Computed values

compound & space group & system & functional & remark & result \\
\hline
ZrTiCSe & #187 & - & LDA (VWN) & - & DOS within ~0.2 eV of E_F 0.258 states/eV per atom \\
Hf2TaWC4 & Cmmm & - & DFT (PBEsol) & - & DOS within ~0.2 eV of E_F 0.296 states/eV per atom; modulus of rigidity (Hill average) 217.3 GPa; E_VRH 527.5 GPa; Voigt-Reuss-Hill Poisson ratio ν_VRH 0.214; longitudinal wave velocity of the polycrystalline aggregate 6.488 km s⁻¹; polycrystalline transverse sound velocity 3.915 km s⁻¹ \\
CdO & Fm-3m & -0.75% biaxial strain in the (110) plane & MS2 & - & DOS within ~0.2 eV of E_F 0.190 states/eV per atom; average electron speed at the Fermi level 2.261 10⁵ m/s; energy relative to the unstrained structure 0.844 meV per atom; direction-averaged in-plane stress σ_ip (positive for tension) -1.526 GPa \\
Y2IrNi3 & #166 & in the Sc2IrNi3 lattice & hybrid DFT (HSE06) & - & DOS within ~0.2 eV of E_F 0.641 states/eV per atom \\
DyCoSi3 & #107 & in the DyIrSi3 lattice & PBEsol+SOC & - & DOS within ~0.2 eV of E_F 1.446 states/eV per atom; largest on-site spin moment 4.501 Bohr magnetons; maximum magnitude of the site-projected orbital moment 3.154 Bohr magnetons \\
Ba2RuAlO6 & #225 & under +3% shear between [110] and [001] & DFT-LDA & not the ground state & DOS within ~0.2 eV of E_F 0.436 states/eV per atom; spin polarisation in the vicinity of the Fermi level 13.73 %; largest on-site spin moment 1.259 Bohr magnetons \\
In2Ga2N3As & #25 & +3.6% biaxial strain parallel to (010), zero out-of-plane strain & DFT (PBEsol) & - & DOS within ~0.2 eV of E_F 0.138 states/eV per atom; energy relative to the unstrained structure 32.45 meV per atom; direction-averaged in-plane stress σ_ip (positive for tension) 8.413 GPa \\
HfTaAl2 & #65 & - & rev-vdW-DF2 & - & DOS within ~0.2 eV of E_F 0.560 states/eV per atom; average electron speed at the Fermi level 5.030 10⁵ m/s \\